## 6H-strontium manganite (P6_3/mmc)
r2SCAN+U results
mean atomic volume: 11 Å^3/atom